Computed values

[ωB97M-V/SMD//B3LYP-D4 with no outer waters] aqueous [Fe(C3H2O4)2(H2O)2]²⁻, octahedral, quintet, ligand bound by 4 carboxyl O; ligand, in any protonation state: malonate: lowest iron–carboxyl oxygen Wiberg bond order = 0.17, maximum bond order (Wiberg) between Fe and a coordinated carboxyl O = 0.21, Wiberg bond order between Fe and coordinated water = 0.12